Calculations on ZnInF₆ (R-3) with SevenNet-0 (machine-learned potential) yield a K0 of 11 GPa.